First-principles data

monoclinic Ag2MgSe2O6 (C2/m) by r2SCAN (remark: elastically unstable) -> stiffness coefficient c46 -11.4 GPa
tetragonal Rh6RuV (P4/mmm) by r2SCAN -> stiffness coefficient c11 519 GPa, stiffness coefficient c12 114 GPa, stiffness coefficient c13 192 GPa, stiffness coefficient c33 431 GPa, stiffness coefficient c44 196 GPa, stiffness coefficient c66 117 GPa
MgSb2S4 (C2/m) by r2SCAN+rVV10 -> stiffness coefficient c11 43.9 GPa, stiffness coefficient c12 19.0 GPa, stiffness coefficient c13 8.0 GPa, stiffness coefficient c22 88.4 GPa, stiffness coefficient c23 16.2 GPa, stiffness coefficient c33 41.5 GPa
orthorhombic IrRhV2 (Cmmm) by r2SCAN -> stiffness coefficient c44 178 GPa, stiffness coefficient c55 141 GPa, stiffness coefficient c66 143 GPa
orthorhombic PdCuCa2N2 (Pmmm) by r2SCAN -> stiffness coefficient c44 35.2 GPa, stiffness coefficient c55 39.5 GPa, stiffness coefficient c66 31.1 GPa
orthorhombic Al5GaZn6 (Cmmm) by r2SCAN -> stiffness coefficient c11 167 GPa, stiffness coefficient c12 52.2 GPa, stiffness coefficient c13 46.4 GPa, stiffness coefficient c22 168 GPa, stiffness coefficient c23 46.2 GPa, stiffness coefficient c33 158 GPa
monoclinic Rh4Si3Sb (Pm) by r2SCAN -> stiffness coefficient c44 95.9 GPa, stiffness coefficient c55 97.3 GPa, stiffness coefficient c66 93.2 GPa, stiffness coefficient c15 -8.8 GPa, stiffness coefficient c25 -2.3 GPa, stiffness coefficient c35 23.1 GPa
C12H18Cl2N2O2 (P-1) by r2SCAN+rVV10 -> stiffness coefficient c45 0.3 GPa, stiffness coefficient c46 -1.6 GPa, stiffness coefficient c56 -1.8 GPa
monoclinic Pt7Ta (C2/m) by r2SCAN -> stiffness coefficient c11 370 GPa, stiffness coefficient c12 240 GPa, stiffness coefficient c13 198 GPa, stiffness coefficient c22 365 GPa, stiffness coefficient c23 231 GPa, stiffness coefficient c33 396 GPa
orthorhombic SnPt3La4 (Pmm2) by r2SCAN -> stiffness coefficient c11 106 GPa, stiffness coefficient c12 67.3 GPa, stiffness coefficient c13 60.4 GPa, stiffness coefficient c22 102 GPa, stiffness coefficient c23 69.8 GPa, stiffness coefficient c33 105 GPa
hexagonal ordered GaTe0.25Se0.75 (P63mc) by r2SCAN+rVV10 -> stiffness coefficient c11 96.7 GPa, stiffness coefficient c12 25.4 GPa, stiffness coefficient c13 10.1 GPa, stiffness coefficient c33 32.6 GPa, stiffness coefficient c44 9.4 GPa
monoclinic Zn13Rh (C2/m) by r2SCAN -> stiffness coefficient c11 170 GPa, stiffness coefficient c12 89.2 GPa, stiffness coefficient c13 72.7 GPa, stiffness coefficient c22 135 GPa, stiffness coefficient c23 79.4 GPa, stiffness coefficient c33 165 GPa
SrPt2B (P6222) by r2SCAN -> stiffness coefficient c11 178 GPa, stiffness coefficient c12 86.4 GPa, stiffness coefficient c13 104 GPa, stiffness coefficient c33 167 GPa, stiffness coefficient c44 43.7 GPa
triclinic C10H15CaNO9P2 (P-1) by r2SCAN+rVV10 -> stiffness coefficient c11 60.1 GPa, stiffness coefficient c12 12.5 GPa, stiffness coefficient c13 37.5 GPa, stiffness coefficient c22 45.3 GPa, stiffness coefficient c23 10.8 GPa, stiffness coefficient c33 70.2 GPa
orthorhombic PtPd3W2 (Pmm2) by r2SCAN -> stiffness coefficient c44 169 GPa, stiffness coefficient c55 76.1 GPa, stiffness coefficient c66 156 GPa
monoclinic Ag2PdBa5 (C2/c) by r2SCAN -> stiffness coefficient c46 -0.7 GPa
TaAl10 (Fd-3m) by r2SCAN -> stiffness coefficient c11 128 GPa, stiffness coefficient c12 78.5 GPa, stiffness coefficient c44 72.0 GPa
SrCa2Ge4 (Immm) by r2SCAN -> stiffness coefficient c44 29.2 GPa, stiffness coefficient c55 24.0 GPa, stiffness coefficient c66 42.3 GPa
tetragonal Ag2BaAs2 (P4/mmm) by r2SCAN -> stiffness coefficient c11 99.1 GPa, stiffness coefficient c12 40.2 GPa, stiffness coefficient c13 45.7 GPa, stiffness coefficient c33 79.4 GPa, stiffness coefficient c44 15.9 GPa, stiffness coefficient c66 26.8 GPa
monoclinic BaF4 (P21/m) by r2SCAN -> stiffness coefficient c11 114 GPa, stiffness coefficient c12 45.9 GPa, stiffness coefficient c13 66.0 GPa, stiffness coefficient c22 93.5 GPa, stiffness coefficient c23 34.7 GPa, stiffness coefficient c33 101 GPa
monoclinic Zn6PdMg2 (C2/m) by r2SCAN -> stiffness coefficient c46 -2.2 GPa
trigonal Ni2CaSrAs2 (P-3m1) by r2SCAN -> stiffness coefficient c11 160 GPa, stiffness coefficient c12 71.0 GPa, stiffness coefficient c13 42.3 GPa, stiffness coefficient c33 101 GPa, stiffness coefficient c44 36.5 GPa, stiffness coefficient c14 2.0 GPa
tetragonal SnAlPd6 (P4/mmm) by r2SCAN -> stiffness coefficient c11 207 GPa, stiffness coefficient c12 156 GPa, stiffness coefficient c13 157 GPa, stiffness coefficient c33 206 GPa, stiffness coefficient c44 79.4 GPa, stiffness coefficient c66 76.8 GPa
tetragonal AgCuCaSi2 (I-4m2) by r2SCAN -> stiffness coefficient c11 161 GPa, stiffness coefficient c12 38.4 GPa, stiffness coefficient c13 65.0 GPa, stiffness coefficient c33 176 GPa, stiffness coefficient c44 55.3 GPa, stiffness coefficient c66 38.8 GPa